{"formula": "La2TiO4S", "sg": "Imm2", "xc": "an independent-particle absorption spectrum (r2SCAN, shifted to G0W0's gap)", "remark": "on G0W0's gap", "V-number": 30.3, "α at λ = 315 nm [per μm]": 0.00, "315 nm birefringence": 0.116, "refractive index at 315 nm": 2.25}